Computed values

At the r2SCAN+rVV10 level, ZrTi4Te8 in R-3m, #166 shows a bulk modulus B_0 of 48 GPa. At the DFT-r2SCAN level, LiCdPO4 in Pna21, #33 shows a number of electrons in occupied 4d states per Cd atom of 9.9, a mean energy of the filled cadmium 4d states measured from the valence band edge of -5.89 eV, a number of electrons in occupied 3p states per P atom of 1.1, a mean energy of the filled phosphorus 3p states measured from the valence band edge of -4.80 eV, a number of electrons in occupied 2p states per O atom of 5.1 and a mean energy of the filled oxygen 2p states measured from the valence band edge of -2.64 eV. According to DFT-r2SCAN, CsAlF4 in P-62m, #189 has a ⟨V_Bader⟩(Cs) of 32.7 Å3, a ⟨V_Bader⟩(Al) of 3.0 Å3 and a ⟨V_Bader⟩(F) of 14.4 Å3. At the DFT-r2SCAN level, NiTi6N4 in Cmcm shows a volume-specific absorption cross-section σ_abs/V of a small sphere in H₂O (400–700 nm) of 18 μm²/μm³ and a volume-specific absorption cross-section σ_abs/V of a small sphere in H₂O (700–1350 nm) of 5.3 μm²/μm³. At the DFT-r2SCAN level, Sc5Rh2 in Ibam, #72 shows a Sc 3d PDOS at E_F (states/eV/Sc atom) of 1.08 and a Rh 4d PDOS at E_F (states/eV/Rh atom) of 0.29. According to DFT-r2SCAN, Sc6MnSb2 in P-62m, #189 has a magnitude of the Sb quadrupole coupling constant of 20.8 MHz and a highest nuclear quadrupole resonance frequency of antimony of 6.24 MHz. At the DFT-r2SCAN level, La2ScSn in P4/mmm shows a real part ε_1 of the complex permittivity for 633 nm light of -4.0 and an ε_2 at 633 nm of 19. At the DFT-r2SCAN level, Y3Au4 in R-3, #148 shows an ω_p of 2.32 eV, a r.m.s. Fermi speed of 3.14 ×10⁵ m/s, a ρ_0 × λ of 31.8 ×10⁻¹⁶ Ω m², a lowest plasma frequency ω_p of 2.26 eV, a largest principal plasma frequency of 2.43 eV and a resistivity × MFP along the best axis of 27.1 ×10⁻¹⁶ Ω m².